Computed values

r²SCAN+rVV10 run on clean W(110), H2 adsorbed on a full inhibitor layer of butanal (bound by butanal → C4H7O* + ½ H2; 4.0 per nm²), lateral cell area: 1.48 nm² (remark: this method missed its lab check on layers' densities and losses) finished: molecular E_ads, negative for exothermic adsorption = -0.05 eV
r²SCAN+rVV10 run on Si(111), with one Br on each top Si atom, etch step (*Si)3SiBr + HF(g) → (*Si)3SiF + HBr(g) (HF replacing Br), 1.15 nm² cell finished: ZPE correction to the activation energy from the adsorbed state = -0.09 eV, transition-state ZPVE relative to that of the separated reactants = -0.05 eV, vibrational zero-point correction to ΔE_ads of the unreacted molecule = 0.03 eV, zero-point contribution to ΔE_rxn from separated reactants to separated products = -0.05 eV
r²SCAN+rVV10 run on planar-constrained hexagonal h-GaN with 33.3% of the cations replaced by Sc, in-plane lattice fixed to that of wurtzite (0001) at +3% biaxial strain, one Ga32Sc16N48 special quasirandom structure finished: average QTAIM atomic charge of Ga = 1.68 e, average QTAIM atomic charge of Sc = 1.89 e, average QTAIM atomic charge of N = -1.75 e
RPBE on r²SCAN geometries run on Ti3SiC2 [P63/mmc], Cu migration by the vacancy mechanism, on Si's site, paired with a vacancy of Si (remark: not checked against measurements) finished: solute–vacancy binding energy (positive = attractive) = -0.01 eV